First-principles data

- OH-terminated SiO<sub>2</sub>(101) (α-cristobalite, single silanols, 4.9 OH nm⁻²), etch step (*O)SiF2(CH3) + HF(g) + H2O(g) → *OH + H2O(g) + SiF3(CH3)(g) (HF breaking the last Si-O back bond, with H2O as the proton's relay), 1.63 nm² cell: transition-state theory on HSE06-D3(BJ)//r2SCAN+rVV10 with a ωB97M-V cluster correction (remark: r2SCAN+rVV10 missed its lab check on barriers; the products lie above the transition state) log₁₀ of the surface reaction rate constant k (s⁻¹) from the adsorbed state at 25 °C -3.7, log₁₀ of the surface reaction rate constant k (s⁻¹) from the adsorbed state at 250 °C 3.1, log₁₀ of the surface reaction rate constant k (s⁻¹) from the adsorbed state at 600 °C 6.8